First-principles data

1. La2TiAu3Al4 in P-4m2, #115: r2SCAN absolute value of the nuclear quadrupole coupling constant of titanium 16.9 MHz, Ti NQR frequency ν_NQR (highest line) 3.62 MHz
2. TaNb2B2 in P4/mbm, #127: r2SCAN absolute value of the nuclear quadrupole coupling constant of niobium 11.1 MHz, Nb NQR frequency ν_NQR (highest line) 1.76 MHz, Vzz(B) -0.13 ×10²¹ V/m², electric field gradient asymmetry η at the boron nucleus 0.06, absolute value of the nuclear quadrupole coupling constant of boron 0.126 MHz, B NQR frequency ν_NQR (highest line) 0.063 MHz
3. Na4Ga3Si3O12Cl in P-43n, #218: r2SCAN absolute value of the nuclear quadrupole coupling constant of oxygen 4.78 MHz, O NQR frequency ν_NQR (highest line) 1.38 MHz, Vzz(Cl) 0.00 ×10²¹ V/m²
4. Na4SbI in I41/amd, #141: r2SCAN+rVV10 absolute value of the nuclear quadrupole coupling constant of antimony 36.6 MHz, Sb NQR frequency ν_NQR (highest line) 11.0 MHz, Vzz(I) 0.72 ×10²¹ V/m², electric field gradient asymmetry η at the iodine nucleus 0.00, absolute value of the nuclear quadrupole coupling constant of iodine 12.0 MHz, I NQR frequency ν_NQR (highest line) 3.61 MHz